At the RPBE on rescaled r2SCAN geometries level, I trapped at a vacancy in Ir (Fm-3m) (vacancies in equilibrium, under 1 bar each of HI and H2, if no compound forms) (remark: not checked against measurements) shows a log₁₀ solubility of I (I/host atomic ratio) at 100 °C of -69.7, a log₁₀ solubility of I (I/host atomic ratio) at 400 °C of -40.8 and a log₁₀ solubility of I (I/host atomic ratio) at 800 °C of -27.3.